First-principles data

BaPb2Hf2S7 [Cmc21] by r2SCAN for the defects, against the other code's G0W0 band edges → p-type doping limit above G0W0's valence-band top 0.61 eV, n-type doping limit below G0W0's conduction-band bottom -0.09 eV
Hf2RuPdAs2(110) [I-42d] by DFT (r2SCAN) → surface energy 1.8 J/m²
Fe3Pt4Al [P4/mmm] by DFT (r2SCAN) → largest atomic moment 3.33 μB, magnetisation 1.12 T, size of the spin polarisation at Fermi level 58 %, lead of parallel spins over the best other order 30 meV per magnetic atom
DyUO4(211) [Fd-3m] by DFT (r2SCAN) (remark: may be polar) → surface energy 1.4 J/m²
HfGe [Pnma] by DFT (r2SCAN) → bulk modulus 137 GPa
CeSnGe [Cmcm] by DFT-PBEsol → bulk modulus 69 GPa
Ba2Sr3Sc4Rh2Si2O10 [I4/mmm] by DFT-PBEsol → magnetic moment 0.0 μB per atom
Ag2GeO3 [P212121] by DFT (r2SCAN) → shear modulus 17 GPa, Young's modulus 49 GPa
La3NBr3 [I4132] by r2SCAN+rVV10 → magnetic moment 0.0 μB per atom
CsCuPd3Se4 [P3m1] by DFT (r2SCAN) → electronic permittivity by r2SCAN 6.78
CoZr2GeTe2 [P-4m2] by DFT (r2SCAN) → volume 23 Å³ per atom
SrCu16In8B7HSe31 [P1] by r2SCANh → magnetic moment 0.0 μB per atom